Simulation summary

compound	symmetry	method	result
MgZr(PO<sub>4</sub>)<sub>2</sub>·4H<sub>2</sub>O	P-1, no. 2	DFT (r2SCAN)	elastic stiffness constant C<sub>24</sub> -7.5 GPa; elastic stiffness constant C<sub>25</sub> 12.1 GPa; elastic stiffness constant C<sub>26</sub> 1.9 GPa; elastic stiffness constant C<sub>34</sub> -3.4 GPa; elastic stiffness constant C<sub>35</sub> 19.7 GPa; elastic stiffness constant C<sub>36</sub> 1.6 GPa
WPd<sub>6</sub>Pt<sub>2</sub>	C2/m, no. 12	DFT (r2SCAN)	elastic stiffness constant C<sub>46</sub> 0.7 GPa
Mg<sub>2</sub>Ir<sub>3</sub>Si	Cmmm, no. 65	DFT (r2SCAN)	elastic stiffness constant C<sub>11</sub> 335 GPa; elastic stiffness constant C<sub>12</sub> 90.2 GPa; elastic stiffness constant C<sub>13</sub> 111 GPa; elastic stiffness constant C<sub>22</sub> 343 GPa; elastic stiffness constant C<sub>23</sub> 137 GPa; elastic stiffness constant C<sub>33</sub> 371 GPa
RuZn2Si	P63/mmc	DFT (r2SCAN)	elastic stiffness constant C<sub>11</sub> 258 GPa; elastic stiffness constant C<sub>12</sub> 172 GPa; elastic stiffness constant C<sub>13</sub> 72.9 GPa; elastic stiffness constant C<sub>33</sub> 215 GPa; elastic stiffness constant C<sub>44</sub> 63.3 GPa
ordered Ba<sub>0.25</sub>Sr<sub>0.5</sub>Ca<sub>0.25</sub>Se	P2/m, no. 10	r²SCAN+rVV10	elastic stiffness constant C<sub>44</sub> 38.1 GPa; elastic stiffness constant C<sub>55</sub> 38.1 GPa; elastic stiffness constant C<sub>66</sub> 29.2 GPa; elastic stiffness constant C<sub>15</sub> -11.5 GPa; elastic stiffness constant C<sub>25</sub> 11.6 GPa; elastic stiffness constant C<sub>35</sub> -0.1 GPa
gadolinium vanadate (GdVO<sub>4</sub>)	I4<sub>1</sub>/a, no. 88	DFT (r2SCAN)	elastic stiffness constant C<sub>11</sub> 243 GPa; elastic stiffness constant C<sub>12</sub> 125 GPa; elastic stiffness constant C<sub>13</sub> 104 GPa; elastic stiffness constant C<sub>33</sub> 215 GPa; elastic stiffness constant C<sub>44</sub> 59.6 GPa; elastic stiffness constant C<sub>66</sub> 75.7 GPa
SrPdPt2O6	Cmmm	DFT (r2SCAN)	elastic stiffness constant C<sub>44</sub> 35.7 GPa; elastic stiffness constant C<sub>55</sub> 40.4 GPa; elastic stiffness constant C<sub>66</sub> 81.1 GPa
silver arsenate (Ag<sub>3</sub>AsO<sub>4</sub>)	C2/c, no. 15	DFT (r2SCAN)	elastic stiffness constant C<sub>44</sub> 11.8 GPa; elastic stiffness constant C<sub>55</sub> 16.6 GPa; elastic stiffness constant C<sub>66</sub> 19.3 GPa; elastic stiffness constant C<sub>15</sub> -0.9 GPa; elastic stiffness constant C<sub>25</sub> 1.3 GPa; elastic stiffness constant C<sub>35</sub> 4.7 GPa